Calculated properties

1. TiMoN2 (Pnma, orthorhombic): GGA-PBEsol volumetric mass density 7.54 g/cm³, energy relative to competing phases 55 meV per atom, density of states at the Fermi level 0.23 per eV per atom
2. In2SiO5 (Pnnm, orthorhombic): r²SCAN volumetric mass density 4.90 g/cm³, energy relative to competing phases 71 meV per atom, E_coh 5.19 eV atom⁻¹
3. LaNi4Ru (Cmmm, orthorhombic): r²SCAN volumetric mass density 8.79 g/cm³, energy relative to competing phases 52 meV per atom, E_coh 4.96 eV atom⁻¹, density of states at the Fermi level 0.71 per eV per atom
4. L12 TaIr3 (Pm-3m): r²SCAN volumetric mass density 21.26 g/cm³, energy relative to competing phases -160 meV per atom, E_coh 8.05 eV atom⁻¹, density of states at the Fermi level 0.28 per eV per atom; vs expt.: density = 20.6 g/cm³ (approximate)
5. Mg2Hf3O8 (P4332, cubic): r²SCAN volumetric mass density 7.09 g/cm³, energy relative to competing phases 82 meV per atom, E_coh 6.94 eV atom⁻¹
6. TaMnSb (F-43m, cubic): r²SCAN volumetric mass density 10.79 g/cm³, energy relative to competing phases 156 meV per atom, E_coh 4.62 eV atom⁻¹, density of states at the Fermi level 0.31 per eV per atom
7. orthorhombic perovskite KNbO3: r²SCAN volumetric mass density 4.59 g/cm³, energy relative to competing phases -65 meV per atom, E_coh 5.94 eV atom⁻¹; vs expt.: density = 4.617 g/cm³ (orthorhombic)
8. Sr3MgCdAs2Se2 (P2/m, monoclinic): r2SCAN+rVV10 volumetric mass density 4.76 g/cm³, energy relative to competing phases -2 meV per atom, E_coh 3.88 eV atom⁻¹
9. Li2Cr2O7 (P-3): r2SCAN+rVV10 volumetric mass density 3.18 g/cm³, energy relative to competing phases 77 meV per atom, E_coh 4.72 eV atom⁻¹
10. magnesite (MgCO3) (R-3c): r2SCAN+rVV10 volumetric mass density 3.05 g/cm³, energy relative to competing phases -178 meV per atom, E_coh 5.87 eV atom⁻¹; vs expt.: density = 3 g/cm³ (magnesite), cohesive energy = 2707.7 kJ/mol (298.15 K, atomisation enthalpy at 298 K)
11. KCuHfSe3 (P21/m, monoclinic): r²SCAN volumetric mass density 5.75 g/cm³, energy relative to competing phases -29 meV per atom, E_coh 4.42 eV atom⁻¹
12. Al2TiO5 (C2/c, monoclinic): r²SCAN volumetric mass density 4.03 g/cm³, energy relative to competing phases 56 meV per atom, E_coh 6.51 eV atom⁻¹; vs expt.: Al2TiO5 (Cmcm): density = 3.702 g/cm³
13. ScZr3C2 (P-3m1, trigonal): r²SCAN volumetric mass density 5.44 g/cm³, energy relative to competing phases 47 meV per atom, E_coh 6.75 eV atom⁻¹, density of states at the Fermi level 0.44 per eV per atom
14. InSn2S6 (P-3m1, trigonal): r2SCAN+rVV10 volumetric mass density 4.40 g/cm³, energy relative to competing phases 132 meV per atom, E_coh 3.55 eV atom⁻¹, density of states at the Fermi level 0.43 per eV per atom
15. KMnO2 (Cmcm, orthorhombic): GGA-PBEsol volumetric mass density 2.99 g/cm³, energy relative to competing phases 102 meV per atom
16. Sc5Zr11HgB30Bi (P3m1, trigonal): r²SCAN volumetric mass density 6.13 g/cm³, energy relative to competing phases 30 meV per atom, E_coh 6.62 eV atom⁻¹, density of states at the Fermi level 0.19 per eV per atom